Computed values

[PBE] Si6GeC5 (space group Cm) (remark: doubtful: it includes the strain energy of another functional's geometry): E_mix (ref. SiGe and SiC, both Imm2) = 96.11 meV per atom